With r2SCAN, we obtain for a (001)-oriented PbFCl-type TbOCl surface (remark: 4f levels left out) an IP of 7.8 eV.
With BSE on r2SCAN, we obtain for ScRuNOF6 in Aea2 a X-ray linear dichroism (XLD) at the oxygen K edge of 10.81 Mb and an E_CBM − E_peak for the first O K-edge XANES peak (BSE) of 3.4 eV.
Calculations on Ti6Be2C7 in R-3m, no. 166 with r2SCAN yield a phonon-limited resistivity at 300 K along the most conductive direction (r2SCAN) of 10.78 μΩ·cm, a resistivity ratio of the least conductive to the most conductive direction at the r2SCAN level of 1.91, a ρph(77 K) from Ziman's formula with r2SCAN of 0.43 μΩ·cm, a temperature coefficient of resistivity (TCR) due to electron-phonon scattering at 300 K of 0.563 % per K, a r2SCAN Drude scattering time τ at 300 K of 30.6 fs and a r2SCAN plasma frequency of 3.53 eV.
With HSE06, we obtain for GaN in P3m1 a computed smallest valence-to-conduction band separation at the same k-point of 2.47 eV, a calculated density of 5.94 g cm⁻³ and an energy relative to competing phases of 330 meV per atom. As measured, GaN (P63mc) has a band gap of 3.39 eV (bulk). As measured, GaN (wurtzite, P63mc) has a density of 6.1 g/cm³ (300 K).
Calculations on alpha-Y2Si2O7 in P-1 with Boltzmann equation in r2SCAN yield a proportion of κL due to wave-like phonon tunnelling at 300 K (Boltzmann equation, r2SCAN) of 27.30 %, a κph anisotropy (most conductive over least conductive direction) at T = 300 K in r2SCAN of 1.4 and a mode-averaged phonon linewidth normalized by frequency at 300 K with the r2SCAN meta-GGA of 2.2 %.
With r2SCAN, we obtain for SnSb4As3 in Pm a magnetic moment of 0.0 μB/atom.
Calculations on a (101)-oriented NbRuB surface in Pmma, no. 51 with r2SCAN yield a WF of 3.9 eV.
With r2SCAN+rVV10, we obtain for the (001) surface of NaLiCa4Sb2O2 in P2/m (remark: may be polar) a surface energy per unit area of 1.1 J m-2.
With r2SCAN, we obtain for hexagonal OsB2 a calculated density of 12.97 g cm⁻³, an energy relative to competing phases of 13 meV per atom, a cohesion energy of 7.01 eV per atom and an electronic DOS g(EF) of 0.31 per eV per atom. Measurements on OsB2 (Pmmn) find a density of 12.828 g/cm³ (X-ray).
With r2SCAN, we obtain for CuNi3O6 in Cmmm, no. 65 a G of 80 GPa and a Young modulus of 214 GPa.
With Meep, on r2SCAN+rVV10 with the gap of HSE06, we obtain for Rb2NaIn3Te6 in P-3m1, no. 164 a 248 nm extinction ratio as a wire-grid polarizer of 37.4 dB and a wire-grid transmission for the passed polarisation at 248 nm of 43 %.
Calculations on RuRh3Be16Al4 in P-43m, no. 215 with r2SCAN yield a heat of formation of -0.6 eV per atom.